Simulation summary

* LaYAl2O6 [Fm-3m]: SevenNet-l3i5 (machine-learned potential) (remark: without LO-TO splitting) maximum zone-center phonon frequency (no LO-TO splitting) 770 cm⁻¹